Compound & Case & Method & Remark & Result \\
\hline
α-cristobalite SiO2(101) with 4.9 single silanols per nm² & band of the rock of CH3 bonded to Si (mixed with the antisymmetric Si-C stretch of CH3 bonded to Si; the 2nd highest in wavenumber of 3 such; 2 modes per cell) at the reacting site before the step O-SiMe3* + ZnEt2 → O-ZnEt* + SiMe3Et (earlier: SiMe3(NMe2) binds at O-H and loses NMe2 as HNMe2), 1.6 nm² cell & rev-vdW-DF2 & such values missed their lab check in r2SCAN+rVV10 & intensity-weighted band centre (harmonic) 748 1/cm \\
NH$_2$/NH-terminated β-Si$_3$N$_4$(0001) (6.0 NH$_2$ nm⁻², 6.0 NH nm⁻²) & band of the rock of NH2 bonded to N (mixed with the bend of NH bonded to Mo and N; wag of NH2 bonded to two Si; one mode per cell) at the reacting site after the step N-MoF5* + N2H4 → N-MoF4(NHNH2)* + HF (earlier: MoF6 binds at N-H and loses F as HF; one surface proton had also moved), cell covering 1.5 square nanometres & DFT-PBEsol & such values missed their lab check in r2SCAN+rVV10; the product may have lower forms & harmonic wavenumber 1165 1/cm \\